Simulation summary

Calculations on a Ga atom (neighbours O at 1.90, 1.90, 1.90 and 1.95 Å; H at 1.72 Å; nearest metal Ga at 2.98 Å; 1.72 Å from the defect) at interstitial H (charge -1; as H on metal; nearest metals Ga at 1.7 Å, In at 1.9 Å, In at 2.9 Å, In at 3.2 Å and Ga at 3.6 Å) in amorphous oxide of In and Ga in the atomic ratio 2:1 with r2SCAN ΔSCF (remark: not checked against measurements; a learned potential made the glass; usually not the lowest form at this charge; without the cell's charged background, about 0.2 eV higher per unit of positive charge) yield a gallium 2p core-level binding energy minus its mean value in the film without defects of -0.06 eV.
Calculations on a pair made of an arsenic-site vacancy and tellurium on the arsenic site (V_As–Te_As) in ZB AsGa (charge +2, atom: Ga with 2 As at 2.51 Å, 1 Ga at 2.83 Å and 1 Te at 2.94 Å, 1.9 Å from the defect) with r2SCAN ΔSCF (remark: such values missed their lab check, which had only other elements; one k-point can split like atoms by about 0.3 eV) yield a Ga 2p XPS chemical shift relative to the defect-free host of 0.43 eV, a Ga 2p BE shift due to initial-state effects, relative to the perfect lattice of 0.49 eV and a ΔEB(Ga 2p) due to final-state effects (vs. the pristine host) of -0.06 eV.
Calculations on a pair made of a phosphorus-site vacancy and cadmium on the gallium site (V_P–Cd_Ga) in zinc-blende GaP (space group F-43m) (charge +2, atom: Ga with 3 P at 2.29 to 2.30 Å, 2.9 Å from the defect) with HSE06 ΔSCF on r2SCAN geometries (remark: such values missed their lab check, which had only other elements; one k-point can split like atoms by about 0.3 eV) yield a Ga 2p XPS chemical shift relative to the defect-free host of 1.29 eV.
With HSE06 ΔSCF on r2SCAN geometries, we obtain for a Ga atom (neighbours O at 1.85, 1.88 and 1.89 Å; H at 1.56 Å; nearest metal Ga at 2.92 Å; 1.56 Å from the defect) at interstitial H (charge -1; as H on metal; nearest metals Ga at 1.6 Å, Ga at 2.6 Å, Ga at 2.7 Å, Ga at 2.8 Å and Zn at 2.9 Å) in amorphous oxide of Ga and Zn in the atomic ratio 5:1 (remark: not checked against measurements; a learned potential made the glass; usually not the lowest form at this charge; without the cell's charged background, about 0.2 eV higher per unit of positive charge) a gallium 2p core-level binding energy minus its mean value in the film without defects of 0.16 eV.
With HSE06 ΔSCF on r2SCAN geometries, we obtain for a Ga atom (neighbours O at 1.84, 1.86, 1.93, 2.08 and 2.09 Å; nearest metal Ga at 2.99 Å) in amorphous In-Ga-Zn oxide (In:Ga:Zn = 3:2:1) (defect-free, quenched sample 8) (remark: not checked against measurements; a learned potential made the glass) a gallium 2p core-level binding energy minus its mean value in the film without defects of -0.12 eV.
Calculations on a Ga atom (with a share of the trapped electrons; neighbours O at 1.90, 1.95 and 1.95 Å; nearest metal Ga at 2.50 Å; 1.09 Å from the defect) at an O vacancy with one H 3.0 Å away (charge -1; as H on metal; the missing O was bonded to 2 Ga and 2 Zn; the metals nearest to the vacant site are Ga at 1.1 Å, Ga at 1.7 Å, Zn at 2.5 Å, Ga at 3.2 Å and Zn at 3.4 Å) in amorphous Ga-Zn oxide (Ga:Zn = 2:1) with HSE06 ΔSCF on r2SCAN geometries (remark: not checked against measurements; a learned potential made the glass; metals trap two of the electrons; includes a lasting rearrangement of the glass; without the cell's charged background, about 0.2 eV higher per unit of positive charge) yield a gallium 2p core-level binding energy minus its mean value in the film without defects of -0.39 eV.
Calculations on a Ga atom (bonded to 3 N at 1.87 to 1.89 Å; 2.3 Å from the defect's centre; 1.1 Å into the GaN from the interface at the Ga face (0001) of GaN) at an O vacancy (charge +2; 0.7 Å into the amorphous SiO2 from the interface at the Ga face (0001) of GaN) in a stack of SiO2 on polar-face GaN with PBEsol ΔSCF on HSE06 geometries (remark: atoms' shifts narrowly missed their lab check; one small model of the interface) yield a Ga 2p CLS vs. the mean BE in the defect-free GaN interior of 1.68 eV, an initial-state component of the Ga 2p binding-energy shift, referenced to the average peak position inside the pristine GaN of 1.71 eV and a Ga 2p core-level shift due to final-state screening, measured from the interior average of the GaN with the defect absent of -0.03 eV.
With r2SCAN ΔSCF, we obtain for a Ga atom (neighbours O at 1.89, 1.91, 1.94, 2.00 and 2.01 Å; nearest metal In at 3.11 Å) in amorphous oxide with a metal composition of In:Ga:Zn = 2:3:1 (defect-free, melt-quenched sample 6) (remark: not checked against measurements; a learned potential made the glass) a gallium 2p core-level binding energy minus its mean value in the film without defects of -0.13 eV.
With HSE06 ΔSCF on r2SCAN geometries, we obtain for a Ga atom (neighbours O at 1.81, 1.84, 1.85 and 1.87 Å; nearest metal Ga at 3.02 Å; 3.94 Å from the defect) at an O vacancy (charge +2; the missing O was bonded to 3 Ga; nearest metals Ga at 2.4 Å, Ga at 2.5 Å, Ga at 2.7 Å, Ga at 3.1 Å and Ga at 3.7 Å) in amorphous form of Ga2O3 (remark: not checked against measurements; a learned potential made the glass; includes a lasting rearrangement of the glass; without the cell's charged background, about 0.2 eV higher per unit of positive charge) a gallium 2p core-level binding energy minus its mean value in the film without defects of -0.36 eV.
With r2SCAN ΔSCF on HSE06 geometries, we obtain for a Ga atom (bonded to 3 N at 1.87 to 2.10 Å and 1 Si at 2.47 Å; 1.8 Å from the defect's centre; 1.1 Å into the Al0.25Ga0.75N from the interface at the N face (000-1) of Al0.25Ga0.75N) at an N vacancy (charge -1; 0.8 Å into the Al0.25Ga0.75N from the interface at the N face (000-1) of Al0.25Ga0.75N) in a stack of Si3N4 on polar-face Al0.25Ga0.75N (remark: atoms' shifts narrowly missed their lab check; one small model of the interface) a Ga 2p CLS vs. the mean BE in the defect-free Al0.25Ga0.75N interior of -0.86 eV.
Calculations on a Ga atom (with a share of the trapped electrons; neighbours O at 1.97, 2.01 and 2.04 Å; nearest metal Zn at 2.90 Å; 1.65 Å from the defect) at an O vacancy with one H 3.1 Å away (charge -1; as H on metal; the missing O was bonded to 3 Ga; the metals nearest to the vacant site are Ga at 1.6 Å, Ga at 2.3 Å, Ga at 2.6 Å, Ga at 3.0 Å and Zn at 3.2 Å) in amorphous oxide with a metal composition of In:Ga:Zn = 1:4:1 with HSE06 ΔSCF on r2SCAN geometries (remark: not checked against measurements; a learned potential made the glass; it may ionize in a larger cell; metals trap two of the electrons, and in HSE06 such forms are almost never as stable as charge +1; includes a lasting rearrangement of the glass; without the cell's charged background, about 0.2 eV higher per unit of positive charge) yield a gallium 2p core-level binding energy minus its mean value in the film without defects of -1.47 eV.
With HSE06 ΔSCF on r2SCAN geometries, we obtain for a Ga atom (with a share of the trapped electrons; neighbours O at 1.86, 1.91 and 1.98 Å; nearest metal Ga at 2.38 Å; 5.47 Å from the defect) at interstitial H (charge -1; as a hydroxyl; nearest metals Ga at 2.6 Å, Ga at 2.6 Å, Ga at 2.8 Å, Ga at 2.8 Å and In at 3.0 Å) in amorphous oxide of In and Ga in the atomic ratio 1:5 (remark: not checked against measurements; a learned potential made the glass; the structure isn't a minimum in HSE06; metals trap two of the electrons, and in HSE06 such forms are almost never as stable as charge +1; includes a lasting rearrangement of the glass; without the cell's charged background, about 0.2 eV higher per unit of positive charge) a gallium 2p core-level binding energy minus its mean value in the film without defects of -0.26 eV.